Simulation summary

* α-cristobalite SiO₂(101) slab bearing 4.9 single silanols (≡Si-OH) per square nanometer of surface, band of the bend of OH bonded to Si (mixed with the Si-O stretch of OH bonded to Si; motion of the slab's own bonds; the lower in wavenumber of 2 such; 3 modes per cell) at the reacting site after the step B-O-H* + HfCl4 → B-O-HfCl3* + HCl (earlier: BCl3 binds at O-H and loses Cl as HCl, then H2O replaces the grafted group's Cl with OH, releasing HCl (twice)), 1.6 nm² per periodic cell: r²SCAN+rVV10 (remark: such values missed their lab check in r2SCAN+rVV10; the product may have lower forms) intensity-weighted mean harmonic frequency 881 1/cm